Formula  Symmetry  System  Theory  Remark  Energy of formation [eV]
Pb₄Sn₄S₇Se  Pm  neutral missing S atom (V_S) (site 7 of 7), 32-atom cell, from the pure elements  PBEsol  -  2.06
Nb₄AuZnC₂  P-6m2  neutral missing Zn atom (V_Zn), 32-atom cell, from the pure elements  r2SCAN+rVV10+SOC  doubtful: it includes the strain energy of another functional's geometry  2.58